trigonal InSiTe3 (space group P-31m, #162) / HSE06+D3 / lattice constant a: 7.053 angstrom / unit-cell edge length c: 7.292 angstrom / density: 5.558 g/cm³ / mean NN distance: 2.561 angstrom / mean interlayer spacing ⟨d⟩: 7.292 angstrom
triclinic Mn2Pd6Sn (space group P-1, #2) / DFT (PBEsol) / lattice constant a: 4.670 angstrom / cell parameter along the b axis: 4.858 angstrom / unit-cell edge length c: 6.273 angstrom
monoclinic Cd3Zn4O7 (space group Cm, #8), Al_Zn (site 4 of 4), 1 in every 8 substituted / r2SCAN meta-GGA / lattice constant a: 14.58 angstrom / cell parameter along the b axis: 3.327 angstrom / unit-cell edge length c: 8.263 angstrom / average of the 4 shortest interatomic distances from the doping site: 1.796 angstrom / volume change per atom: -0.723 %
monoclinic Zn6S3Se2Te (space group Cm, #8) / HSE06 hybrid DFT / lattice constant a: 14.75 angstrom / cell parameter along the b axis: 3.984 angstrom / unit-cell edge length c: 9.506 angstrom